HISS predicts that copper stannate (CuSnO3) [Pmma] has a maximum spin magnetic moment on a single atom of 0.823 μ_B.

PBEsol+U predicts that GaCo2LiO4 [I-42m] has a maximum spin magnetic moment on a single atom of 2.611 μ_B.

hybrid DFT (HSE06) predicts that GaCoTi2 [F-43m] (remark: doubtful) has a maximum spin magnetic moment on a single atom of 1.509 μ_B.

HSE06+D3(BJ) gives vanadium disulfide (VS2) [R-3m] a maximum spin magnetic moment on a single atom of 1.139 μ_B.

hybrid DFT (HSE06) predicts that CuGdO2 [P63/mmc] (P = 3 GPa) has a maximum spin magnetic moment on a single atom of 6.930 μ_B.

vdW-DF2 gives FeLuSr2O6 [Fm-3m] (remark: not the ground state) a maximum spin magnetic moment on a single atom of 2.296 μ_B.

hybrid DFT (HSE06) gives AlRuSr2O6 [Fm-3m] ((001) plane strained biaxially by +1.5%) (remark: not the ground state) a maximum spin magnetic moment on a single atom of 1.779 μ_B, an energy relative to the unstrained structure of 5.166 meV per atom and an average of the two in-plane principal stresses (tension taken as positive) of 4.729 GPa.

hybrid DFT (HSE06) gives MnSnF6 [P-1] (remark: not the ground state) a maximum spin magnetic moment on a single atom of 4.482 μ_B.